DFT results

MEAM (force field) run on V5Ni in P63/mmc, hexagonal, +1.8% shear strain between [1-100] and [0001] finished: energy relative to the unstrained cell = 0.180 meV/atom, shear stress = 0.235 GPa
PET-MAD-S 1.6 (machine-learned potential) run on Ta3W2Mo in Cmmm, orthorhombic finished: bulk modulus = 181 GPa
GW (G₀W₀@PBE) run on sodium octafluorotantalate in C2/c, monoclinic, -1% biaxial strain in the (100) plane finished: calculated band gap = 9.06 eV
AM05 run on YZnSn in P63/mmc, +0.5% biaxial strain in the (0001) plane finished: density of states within about 0.2 eV of the Fermi level = 0.467 states/eV per atom
DFT-PBEsol run on SrNiO3 in P63mc finished: elastic constant C13 = 26.07 GPa, elastic constant C33 = 206.8 GPa, elastic constant C44 = 2.79 GPa, Poisson's ratio (Hill average) = 0.368
hybrid DFT (HSE06) run on ordered GaSb0.25As0.75 in Pm, monoclinic finished: calculated band gap = 0.51 eV; vs expt.: GaSb0.25As0.75 (alloy, F-43m): band gap = 1.08 eV (film, 300 K, photoemission)
DFT (LDA) run on Ca2IrBiO6 in P-1, triclinic, on the lattice of Sr2IrBiO6 finished: density of states within about 0.2 eV of the Fermi level = 0.672 states/eV per atom, largest spin moment on one atom = 0.000 μB
hybrid DFT (HSE06) run on WNb5Al2 in P-4m2, tetragonal, on the lattice of WMo5Al2 finished: calculated band gap = 0.00 eV
MACE-MPA-0 (machine-learned potential) run on PdPtFe6 in P-6m2 finished: volume = 13.1 Å³/atom
PET-OMat-S (machine-learned potential) run on Fe4Pd4Pt5 in I4/m, tetragonal finished: lowest optical phonon at the zone centre (negative if imaginary) = 55.83 cm⁻¹
rVV10 run on TiWSe4 in P2/m finished: bulk modulus = 44 GPa
DFT-PBEsol run on Mn3Co5 in Pmm2, orthorhombic finished: volume = 10.0 Å³/atom
DFT-PBEsol run on Ta2Cr2AlC3 in P63/mmc, hexagonal finished: volume = 11.2 Å³/atom
DFT (r2SCAN) run on NbMoSi2C4 in P3m1, trigonal, P3m1 order with 10% unlike pairs finished: density = 5.111 g/cm³, mean distance to the nearest neighbour = 1.947 Å, lattice constant a = 3.170 Å, lattice constant c = 21.88 Å
LAK run on rock-salt YSe in Fm-3m, -0.8% uniaxial strain along [001] finished: density of states within about 0.2 eV of the Fermi level = 0.507 states/eV per atom, mean Fermi velocity = 8.314 10⁵ m/s, energy relative to the unstrained cell = 1.039 meV/atom, uniaxial stress, positive in tension = -1.498 GPa
SevenNet-l3i5 (machine-learned potential) run on LuIn2 in P6/mmm finished: volume = 24.6 Å³/atom
MS-PBEl run on ZrNb3Fe in R3m, rhombohedral finished: density of states within about 0.2 eV of the Fermi level = 0.970 states/eV per atom
DFT (LDA) run on W2TiS2Se2Te2 in P3m1, trigonal finished: net moment = 0.00 μB/atom
SevenNet-l3i5 (machine-learned potential) run on Ga2Al5Sb7 in R3m, rhombohedral, -1% biaxial strain in the (0001) plane finished: volume = 29.7 Å³/atom
DFT (r2SCAN) run on ZrTaPd8 in Cmmm finished: density = 11.80 g/cm³, mean distance to the nearest neighbour = 2.789 Å, lattice constant a = 4.031 Å, lattice constant b = 19.43 Å, lattice constant c = 4.038 Å, mean distance from the Pd site to its 12 nearest neighbours = 2.817 Å
TPSSh run on CdMgSe2 in Cmc21 finished: calculated band gap = 1.34 eV
OFR2 run on K2BaPtO4 in I-4m2, tetragonal (remark: doubtful: a missing or small moment may come from starting with too little spin, or none) finished: energy of formation = -1.52 eV/atom
DFT (LDA) run on RhCo3N in Pm-3m finished: density of states within about 0.2 eV of the Fermi level = 1.332 states/eV per atom, spin polarisation near the Fermi level = -47.61 %, largest spin moment on one atom = 1.485 μB
PET-OMat-S (machine-learned potential) run on MgLi2SiS4 in Aem2, orthorhombic finished: bulk modulus = 31 GPa
DFT (LDA) run on TlHBr2 in I4/mcm, tetragonal, +4.5% shear strain between [110] and [001] finished: hole mass (harmonic mean over directions) = 0.637 m_e
DFT (r2SCAN) run on La4IrRh3Au2 in Cm, monoclinic, +1.5% uniaxial strain along [100] finished: longest distance from La to its first shell of neighbours = 3.491 Å, mean transverse strain = -0.521 %
DFT (r2SCAN) run on KNaZnCdSbAs in P3m1, trigonal finished: hole mass (harmonic mean over directions) = 0.106 m_e, median energy of the optical transitions = 3.175 eV
SevenNet-l3i5 (machine-learned potential) run on GaAl5P6 in P31m, trigonal, +1% uniaxial strain along [11-20], other dimensions held finished: energy relative to the unstrained cell = 0.919 meV/atom, uniaxial stress, positive in tension = 1.404 GPa
SevenNet-l3i5 (machine-learned potential) run on SrNbPSe2 in P4/mmm, tetragonal finished: bulk modulus = 70 GPa
vdW-DF-cx run on Rb4F3Br in Pmmm, orthorhombic, on the lattice of Cs4F3Br (remark: doubtful) finished: hole mass (harmonic mean over directions) = 1.998 m_e
r²SCAN+SOC run on IrRh6In in P4/mmm, tetragonal (remark: doubtful: the average over energy may be far from the value at the Fermi level itself, and can even change the other way) finished: density of states within about 0.2 eV of the Fermi level = 0.864 states/eV per atom
DFT (LDA) run on LiCrTe2 in P-3m1, trigonal (remark: doubtful: it includes the strain energy of another functional's geometry) finished: energy of formation = -0.43 eV/atom